In2Se3Sn [P-3m1] by r2SCAN+rVV10 => polarised reflectance contrast ΔR at 633 nm 2 points, a* minus b* in the CIE L*a*b* colour space 6.0
AlCu3Ge4Li7 [P-43m] by r2SCAN+rVV10 => polarised reflectance contrast ΔR at 633 nm 0 points, a* minus b* in the CIE L*a*b* colour space 37
AlMgN8Ti6 [Fm-3m] by r2SCAN meta-GGA => polarised reflectance contrast ΔR at 633 nm 0 points, a* minus b* in the CIE L*a*b* colour space 30
Ag2AlO2 [R-3m] by r2SCAN meta-GGA => polarised reflectance contrast ΔR at 633 nm 22 points, mean interband contribution to Im ε between 800 and 2500 nm 0.0, spectrally averaged (700–1350 nm) volume-normalised absorption of a small nanosphere in water 23.1 μm² per μm³, spectrally averaged (400–700 nm) volume-normalised absorption of a small nanosphere in water 10.8 μm² per μm³
Sr3La2O5 [I4/mmm] by r2SCAN meta-GGA => polarised reflectance contrast ΔR at 633 nm 4 points, mean interband contribution to Im ε between 800 and 2500 nm 8.0, spectrally averaged (700–1350 nm) volume-normalised absorption of a small nanosphere in water 24.2 μm² per μm³, spectrally averaged (400–700 nm) volume-normalised absorption of a small nanosphere in water 21.8 μm² per μm³
In3O6Sn [R3] by r2SCAN meta-GGA => polarised reflectance contrast ΔR at 633 nm 2 points, mean interband contribution to Im ε between 800 and 2500 nm 0.9, spectrally averaged (700–1350 nm) volume-normalised absorption of a small nanosphere in water 38.1 μm² per μm³, spectrally averaged (400–700 nm) volume-normalised absorption of a small nanosphere in water 2.9 μm² per μm³
K2TaWO6 [Fm-3m] by r2SCAN meta-GGA => polarised reflectance contrast ΔR at 633 nm 0 points, mean interband contribution to Im ε between 800 and 2500 nm 0.2, spectrally averaged (700–1350 nm) volume-normalised absorption of a small nanosphere in water 45.5 μm² per μm³, spectrally averaged (400–700 nm) volume-normalised absorption of a small nanosphere in water 1.7 μm² per μm³
MgN14Sc3Ti9 [R3] by r2SCAN meta-GGA => polarised reflectance contrast ΔR at 633 nm 1 points, mean interband contribution to Im ε between 800 and 2500 nm 13.3, spectrally averaged (700–1350 nm) volume-normalised absorption of a small nanosphere in water 18.5 μm² per μm³, spectrally averaged (400–700 nm) volume-normalised absorption of a small nanosphere in water 12.3 μm² per μm³
CuGe2Li4Zn [P-4m2] by r2SCAN+rVV10 => polarised reflectance contrast ΔR at 633 nm 1 points, a* minus b* in the CIE L*a*b* colour space 10
N8Sc3TaZr3 [P2/m] by r2SCAN meta-GGA => polarised reflectance contrast ΔR at 633 nm 6 points
C18La5Sr4 [C2/m] by r2SCAN meta-GGA => polarised reflectance contrast ΔR at 633 nm 57 points, mean interband contribution to Im ε between 800 and 2500 nm 10.6, spectrally averaged (700–1350 nm) volume-normalised absorption of a small nanosphere in water 35.0 μm² per μm³, spectrally averaged (400–700 nm) volume-normalised absorption of a small nanosphere in water 18.8 μm² per μm³
NTi by r2SCAN meta-GGA => polarised reflectance contrast ΔR at 633 nm 0 points, mean interband contribution to Im ε between 800 and 2500 nm 8.3, spectrally averaged (700–1350 nm) volume-normalised absorption of a small nanosphere in water 1.4 μm² per μm³, spectrally averaged (400–700 nm) volume-normalised absorption of a small nanosphere in water 44.8 μm² per μm³
Bi6O12Ta [R-3] by r2SCAN+rVV10 => polarised reflectance contrast ΔR at 633 nm 1 points
Ba6Bi3F8Sr [P4/mmm], wavelength: 633, thickness: 10 by DFT (PBEsol) => polarised reflectance contrast ΔR at 633 nm 11 points, spectrally averaged (400–700 nm) volume-normalised absorption of a small nanosphere in water 2.7 μm² per μm³, spectrally averaged (700–1350 nm) volume-normalised absorption of a small nanosphere in water 32.5 μm² per μm³, mean interband contribution to Im ε between 800 and 2500 nm 0.0
F12Ga4H4N [I-43m] by r2SCAN meta-GGA => polarised reflectance contrast ΔR at 633 nm 0 points, mean interband contribution to Im ε between 800 and 2500 nm 0.0, spectrally averaged (700–1350 nm) volume-normalised absorption of a small nanosphere in water 51.2 μm² per μm³, spectrally averaged (400–700 nm) volume-normalised absorption of a small nanosphere in water 1.3 μm² per μm³
HfIn11O24Sn4 [C2], wavelength: 633, thickness: 10 by r2SCAN+rVV10 => polarised reflectance contrast ΔR at 633 nm 1 points, spectrally averaged (400–700 nm) volume-normalised absorption of a small nanosphere in water 9.5 μm² per μm³, spectrally averaged (700–1350 nm) volume-normalised absorption of a small nanosphere in water 6.0 μm² per μm³, mean interband contribution to Im ε between 800 and 2500 nm 2.5
Ag3Ba2KTe6 [Pmmn] by r2SCAN+rVV10 => polarised reflectance contrast ΔR at 633 nm 7 points, a* minus b* in the CIE L*a*b* colour space 22
CaP2S4Y5 [P-3m1] by r2SCAN meta-GGA => polarised reflectance contrast ΔR at 633 nm 15 points, mean interband contribution to Im ε between 800 and 2500 nm 16.2, spectrally averaged (700–1350 nm) volume-normalised absorption of a small nanosphere in water 34.8 μm² per μm³, spectrally averaged (400–700 nm) volume-normalised absorption of a small nanosphere in water 11.1 μm² per μm³
Sc6Se8Y [Fm-3m] by r2SCAN meta-GGA => polarised reflectance contrast ΔR at 633 nm 0 points, mean interband contribution to Im ε between 800 and 2500 nm 4.4, spectrally averaged (700–1350 nm) volume-normalised absorption of a small nanosphere in water 30.2 μm² per μm³, spectrally averaged (400–700 nm) volume-normalised absorption of a small nanosphere in water 10.2 μm² per μm³
Bi2La2O7Sc2Sr3 [I4/mmm] by r2SCAN meta-GGA => polarised reflectance contrast ΔR at 633 nm 5 points, mean interband contribution to Im ε between 800 and 2500 nm 0.2, spectrally averaged (700–1350 nm) volume-normalised absorption of a small nanosphere in water 31.2 μm² per μm³, spectrally averaged (400–700 nm) volume-normalised absorption of a small nanosphere in water 3.0 μm² per μm³
AgO3W [Pm-3m] by r2SCAN meta-GGA => polarised reflectance contrast ΔR at 633 nm 0 points, mean interband contribution to Im ε between 800 and 2500 nm 4.5, spectrally averaged (700–1350 nm) volume-normalised absorption of a small nanosphere in water 15.3 μm² per μm³, spectrally averaged (400–700 nm) volume-normalised absorption of a small nanosphere in water 33.1 μm² per μm³
LiTe3 [Im-3m], wavelength: 633, thickness: 10 by r2SCAN+rVV10 => polarised reflectance contrast ΔR at 633 nm 0 points
Y2MnTe7 [Cmcm], wavelength: 633, thickness: 10 by r2SCAN+rVV10 => polarised reflectance contrast ΔR at 633 nm 45 points
Sr2PbNbO6 [P21/c], wavelength: 633, thickness: 10 by r2SCAN meta-GGA => polarised reflectance contrast ΔR at 633 nm 0 points
LiN4Zr3 [Pm-3m] by r2SCAN meta-GGA => polarised reflectance contrast ΔR at 633 nm 0 points, mean interband contribution to Im ε between 800 and 2500 nm 0.1, spectrally averaged (700–1350 nm) volume-normalised absorption of a small nanosphere in water 28.1 μm² per μm³, spectrally averaged (400–700 nm) volume-normalised absorption of a small nanosphere in water 5.9 μm² per μm³
Ca3LaO4 [I4_132] by r2SCAN meta-GGA => polarised reflectance contrast ΔR at 633 nm 0 points, mean interband contribution to Im ε between 800 and 2500 nm 7.7, spectrally averaged (700–1350 nm) volume-normalised absorption of a small nanosphere in water 36.7 μm² per μm³, spectrally averaged (400–700 nm) volume-normalised absorption of a small nanosphere in water 9.7 μm² per μm³
Cs8O4Rb3 [P-3m1] by r2SCAN meta-GGA => polarised reflectance contrast ΔR at 633 nm 5 points
monoclinic TaS3 [P21/m] by r2SCAN meta-GGA => polarised reflectance contrast ΔR at 633 nm 18 points
GaMg2Pt [F-43m] by r2SCAN meta-GGA => polarised reflectance contrast ΔR at 633 nm 0 points
HfN6Ti5 [C2/m] by r2SCAN meta-GGA => polarised reflectance contrast ΔR at 633 nm 3 points, a* minus b* in the CIE L*a*b* colour space -57
KSrNbWO6 [Pmmm] by r2SCAN meta-GGA => polarised reflectance contrast ΔR at 633 nm 13 points
Ca4DyO5 [I4/m] by r2SCAN meta-GGA => polarised reflectance contrast ΔR at 633 nm 27 points, mean interband contribution to Im ε between 800 and 2500 nm 0.5, spectrally averaged (700–1350 nm) volume-normalised absorption of a small nanosphere in water 51.1 μm² per μm³, spectrally averaged (400–700 nm) volume-normalised absorption of a small nanosphere in water 3.5 μm² per μm³